First-principles data

Cd3F2Br3Cl [Fmm2] by GGA-PBEsol (remark: doubtful: the cell and its end members may not have kept one structure) => energy of mixing from Cd3F2Br4 and Cd3F2Cl4 in the I4/mmm structure 0.544 meV/atom
Cd$_3$F$_2$Br$_2$Cl$_2$ [Fmmm, No. 69] by GGA-PBE => energy of mixing from Cd3F2Br4 and Cd3F2Cl4 in the I4/mmm structure -0.846 meV/atom